[DFT (r2SCAN)] InP (space group F-43m) doped with 7.3×10²⁰ cm⁻³ O occupying 3.7% of the P sublattice, periodic supercell, dopant charge state q = 0, undoped r2SCAN+rVV10 cell parameters, site point group -43m (remark: not checked against measurements): mean O nearest-neighbour bond length = 2.318 Å, deviation of the oxygen position from the ideal site = 0.00 Å, avg. NN bond length of the replaced host atom (undoped) = 2.549 Å